Computed values

## Ge2HfO8Ti (Pm), +1.6% strain applied along the [010] axis
DFT-PBEsol results
longest O–X distance (X = first-shell neighbor): 2.402 Å

## monoclinic HfO2 (P21/c), +1% biaxial strain in the (001) plane
DFT-PBE results
remark: doubtful
longest O–X distance (X = first-shell neighbor): 2.280 Å